Calculated properties

With r2SCAN on r2SCAN+rVV10 geometries, we obtain for a free-standing α-Al₂O₃(112̄0) slab (corundum, R3̄c) with 6 cation layers (reference cell for hkl: 4.8 × 4.8 × 13.0 Å, adsorbate loading per face: 5 H₂O per 36 Å²) (remark: not checked against measurements) an energy relative to the bulk α (corundum, R-3c) phase and free H2O at 0 K of -138.1 meV per cation.